Crystal, Space group, Case, Method, Remark, Defect density threshold for 10% suppression of κph at T = 300 K [cm⁻³], Defect density threshold for 50% suppression of κph at T = 300 K [cm⁻³]
ZnInGaO4, R3m, "Li on In's site, ordered model, charge -2, no free-carrier scattering, averaged over directions", PBEsol (partly with r2SCAN force constants) + T-matrix and Boltzmann transport, "the same calculation in r2SCAN missed its lab check on dopants that give free carriers; the defect's scattering is probably a little low; the real, disordered material conducts heat much less well; rough, as an atom is too loosely held to be harmonic", 3.8e+19, 5.8e+20
GaAs, -, "Zn_i defect, +2 charge state, excluding phonon scattering by free carriers", HSE06 (partly with r2SCAN force constants) + T-matrix and Boltzmann transport, the same calculation in r2SCAN missed its lab check on dopants that give free carriers; the defect's scattering is probably a little low, 9.1e+18, 1.5e+20
BN, "F-43m, cubic", "W_B defect, q = +1, 2S = 2, no scattering by free electrons or holes", PBEsol (partly with r2SCAN force constants) + T-matrix and Boltzmann transport, "the same calculation in r2SCAN missed its lab check on dopants that give free carriers; the defect's scattering is probably a little low; leaves out scattering by the defect's spin or reorientation; from a small supercell, whose images affect the defect strongly", 2.5e+18, 4.3e+19
zinc-blende BP, "F-43m, cubic", "As_B defect, charge state q = 0", PBEsol (partly with r2SCAN force constants) + T-matrix and Boltzmann transport, "the same calculation in r2SCAN missed its lab check; rough, as its electronic state depends on the k-points", 1.3e+18, 2.6e+19